First-principles data

Q: What does transition-state theory on PBEsol with r²SCAN+rVV10's prefactor give for a Pb adatom on Mo(110) (remark: the same calculation in r2SCAN+rVV10 missed its lab check on barriers)?
A: The single-path hopping rate in the most favorable direction at 25 °C is 9.5e+06 s⁻¹, the single-path hopping rate in the most favorable direction at 100 °C is 1e+08 s⁻¹, the single-path hopping rate in the most favorable direction at 250 °C is 1.5e+09 s⁻¹ and the single-path hopping rate in the most favorable direction at 400 °C is 6.7e+09 s⁻¹.